Calculated properties

formula; symmetry; functional; wavenumber of the most intense infrared band [1/cm]; highest infrared intensity among the vibrational modes [km/mol]; total intensity of the IR-active modes [km/mol]; highest polar LO phonon frequency [1/cm]
kesterite Ag2SnTe4Zn; -; r²SCAN+rVV10 and r²SCAN; 176; 254; 774; 190
Ba2BiFeO6; Fm-3m; r²SCAN+U and HSE06; 220; 6100; 10426; 620
Be3ClLi4O12P3; P-43n; DFT-r2SCAN; 1034; 5146; 15499; 1157
HoN; Fm-3m; DFT-r2SCAN; 172; 4566; 4566; 534
Ba2EuNbO6; C2/c; r²SCAN and HSE06; 474; 1761; 13746; 754
HfLa2O5; Cmcm; DFT-r2SCAN; 326; 2279; 8192; 719
GdSe2Tl; R-3m; r²SCAN+rVV10 and PBEsol; 127; 662; 990; 191
NaBa3NbO6; R-3c; DFT-r2SCAN; 316; 2436; 10519; 611
Er3NdS6; P21/m; DFT-r2SCAN; 187; 1503; 4854; 354
LiBeAs; P4/nmm; DFT-r2SCAN; 369; 736; 1462; 570
AgBr3Rb2; Pnma; r²SCAN+rVV10 and r²SCAN; 99; 59.3; 286; 150
MnPS3; P-31m; PBEsol+U; 558; 940; 1549; 588
Ca4Ti3O10; Pbca; DFT-r2SCAN; 116; 2847; 28640; 801
K2O14Te2U3; P-1; DFT-r2SCAN; 827; 1888; 17178; 907
O3SeSr; P21/c; DFT-r2SCAN; 740; 660; 2391; 857
F6K2Pd; P-3m1; DFT-r2SCAN; 587; 708; 1370; 634
O5Ti2V; C2/c; r²SCAN+U and PBEsol+U; 444; 2068; 13190; 773
I-Cu2Se4W; -; r²SCAN+rVV10 and r²SCAN; 301; 189; 229; 308
BaGa2O3S; Imm2; DFT-r2SCAN; 668; 644; 3785; 809
HgMg3Te4; P-43m; r²SCAN+rVV10 and r²SCAN; 247; 1404; 1871; 285
Ba3Sc2S6; I4/mmm; r²SCAN+rVV10 and r²SCAN; 337; 2579; 6258; 426
Au6Cs4S5; P31m; r²SCAN+rVV10 and r²SCAN; 306; 230; 905; 357
As2Mo2O12Sr; P21/c; DFT-r2SCAN; 770; 3256; 14169; 1001
Er2Si2O7; C2/m; DFT-r2SCAN; 911; 2071; 8981; 1159